Simulation summary

When GaCl3 adsorbed on a full inhibitor layer of aniline (bound by aniline → C6H6N* + ½ H2; 4.5 per nm²) on clean TiN (100) facet (cell footprint 1.78 nm²) is calculated with transition-state theory on rev-vdW-DF2//r²SCAN+rVV10 (remark: not checked against measurements; its electronic state is in doubt; with estimated vibrations), the Arrhenius activation energy of molecular desorption (250 °C) is 0.71 eV, the log10 of the rate constant of molecular desorption in s⁻¹ (150 °C) is 8.9, the log10 of the rate constant of molecular desorption in s⁻¹ (250 °C) is 10.6 and the log10 of the rate constant of molecular desorption in s⁻¹ (350 °C) is 11.7.

When tetrakis(ethylmethylamido)hafnium adsorbed on chlorinated monoclinic HfO2(-111), with 2.3 terminal Cl and 6.9 bridging Cl per nm² (1.31 nm² cell) is calculated with transition-state theory on rev-vdW-DF2//r²SCAN+rVV10 (remark: not checked against measurements; includes the strain of a crowded layer), the log10 of the rate constant of molecular desorption in s⁻¹ (150 °C) is 11.8.

We ran transition-state theory on optB88-vdW//r²SCAN+rVV10 on the reaction Si(OH)(OtBu)3 → C12H27O4Si* + H* (by O-H scission; Si(OH)(OtBu)3 = tris(tert-butoxy)(hydroxy)silane) at a full inhibitor layer of aniline (bound by aniline → C6H6N* + ½ H2; 1.9 per nm²) on Ru(0001) (clean surface) (in-plane cell area 1.57 nm², pressure of the gas 10 Pa) (remark: not checked against measurements; with estimated vibrations) and found that its Arrhenius activation energy of the reaction from the adsorbed state (250 °C) is 0.65 eV, its log10 of the rate constant of the reaction from the adsorbed state in s⁻¹ (250 °C) is 7.2, its log10 of the reverse rate constant in s⁻¹ (250 °C) is 7.4 and its log10 of the reaction probability per collision (250 °C) is 0.0.

When the reaction CoCp2 → Co(C5H5)* + C5H5* (CoCp2 = bis(cyclopentadienyl)cobalt) on bare Mo(110) (1.12 nm² cell) is calculated with r²SCAN+rVV10 (remark: not checked against measurements), the reaction energy (from the separated reactants to the adsorbed products) is -5.03 eV.

We ran optB88-vdW//r²SCAN+rVV10 on the reaction HfCp(OMe)3 → Hf(OMe)3* + C5H5* (HfCp(OMe)3 = (cyclopentadienyl)trimethoxohafnium) at a full inhibitor layer of butanethiol (bound by BuSH → C4H9S* + ½ H2; 6.1 per nm²) on Cu(111) (clean surface) (cell footprint 1.48 nm²) (remark: not checked against measurements; a structure isn't fully relaxed; a surface atom is drawn up, over an unknown barrier; from a constrained structure, not a true saddle; its electronic state is in doubt) and found that its transition-state energy (relative to the separated reactants) is 3.35 eV, its activation barrier (from the adsorbed state) is 3.97 eV and its shift of the transition-state energy by the inhibitor (inhibited less uninhibited surface, each at its best site) is 3.57 eV.

When the reaction HfCp2Cl2 → C10H9Cl2Hf* + H* (by C-H scission; HfCp2Cl2 = dichlorobis(cyclopentadienyl)hafnium) at a full inhibitor layer of aniline (bound by aniline → C6H6N* + ½ H2; 2.7 per nm²) on W(110) (clean surface) (cell footprint 1.48 nm²) is calculated with r²SCAN+rVV10, the Bader charge of the reacting C atom at the transition state is -0.41 e and the Bader charge of the reacting H atom at the transition state is -0.15 e.

We ran ωB97M-V//r²SCAN+rVV10 on the reaction Ru(dmpd)* + H2 → RuH* + Hdmpd on hydroxylated monoclinic ZrO2(-111), with 4.5 bridging OH per nm², carrying the product of O-H* + Ru(dmpd)2 → O-Ru(dmpd)* + Hdmpd (cell footprint 1.33 nm²) (remark: not checked against measurements; includes a rearrangement of the surface; the precursor's own reaction is doubtful) and found that its activation barrier (from the adsorbed state) is 1.02 eV.

When tricarbonyl(2,3-dimethylbutadiene)ruthenium adsorbed on a-InGaZnO₄ slab with 6.9 surface OH per nm² (cell footprint 1.16 nm²) is calculated with rev-vdW-DF2//r²SCAN+rVV10 (remark: not checked against measurements; one patch of a glass that a learned potential made; the slab has a lower form), the molecular adsorption energy (negative if bound) is -0.73 eV.

When (1-ethyl-1,4-cyclohexadiene)(ethylbenzene)ruthenium adsorbed on a-Al₂O₃ with 7.2 F/nm² (cell footprint 1.11 nm²) is calculated with transition-state theory on rev-vdW-DF2//r²SCAN+rVV10 (remark: not checked against measurements; one patch of a glass that a learned potential made; the slab has a lower form), the Arrhenius activation energy of molecular desorption (250 °C) is 1.18 eV, the log10 of the rate constant of molecular desorption in s⁻¹ (150 °C) is 4.8, the log10 of the rate constant of molecular desorption in s⁻¹ (250 °C) is 7.5, the log10 of the rate constant of molecular desorption in s⁻¹ (350 °C) is 9.4 and the log10 of the rate constant of molecular desorption in s⁻¹ (450 °C) is 10.6.

We ran transition-state theory on optB88-vdW//r²SCAN+rVV10 on TiI4 adsorbed on a full inhibitor layer of (dimethylamino)trimethylsilane (bound by SiMe3(NMe2) + H* → SiC3H9* + C2H7N; 2.8 per nm²) on a-SiO₂ slab with 4.1 surface OH per nm² (in-plane cell area 1.45 nm², pressure of the gas 10 Pa) (remark: not checked against measurements; one patch of a glass that a learned potential made; the slab has a lower form; with estimated vibrations) and found that its log10 of the equilibrium fractional coverage by the intact molecule, ignoring reactions (400 °C) is -9.7.

We ran r²SCAN+rVV10 on the reaction Ru(acac)3 → C15H20O6Ru* + H* (by C-H scission; Ru(acac)3 = tris(acetylacetonato)ruthenium) on bare C54-phase TiSi₂(001) (cell footprint 1.57 nm²) (remark: not checked against measurements; other bonds change too; the slab has a lower form) and found that its reaction energy (from the separated reactants to the adsorbed products) is -5.61 eV.

When the reaction [C2H3O2]* + Ru(tmm)(CO)3 → [C2H3O2]Ru(tmm)(CO)2* + CO (Ru(tmm)(CO)3 = tricarbonyl(trimethylenemethane)ruthenium) at a full inhibitor layer of acetic acid (bound by AcOH + OH* → C2H3O2* + H2O; 4.1 per nm²) on amorphous MoO₃ slab with a surface OH density of 4.1 per nm², modeling the native oxide on molybdenum (in-plane cell area 1.46 nm², pressure of the gas 10 Pa) is calculated with transition-state theory on optB88-vdW//r²SCAN+rVV10 (remark: not checked against measurements; a structure isn't fully relaxed; from a constrained structure, not a true saddle; one patch of a glass that a learned potential made; the reference layer relaxed to a lower form; with estimated vibrations), the log10 of the net rate per site in s⁻¹, ignoring competing reactions (150 °C) is -13.3, the log10 of the net rate per site in s⁻¹, ignoring competing reactions (250 °C) is -10.7 and the log10 of the net rate per site in s⁻¹, ignoring competing reactions (350 °C) is -8.9.